Crystal & Theory & d(Co–P) at the transition state for the bond being cleaved [Å] & Absolute value of the transition-state imaginary frequency, frozen slab [cm^-1] & Transition-state net Bader charge of the adsorbate [e] & ZPE correction to the forward barrier [eV] \\
\hline
the reaction CoH(PF3)3* → CoH(PF3)2* + PF3* on Co(0001) & rev-vdW-DF2 & 2.62 & 67 & -0.59 & -0.03 \\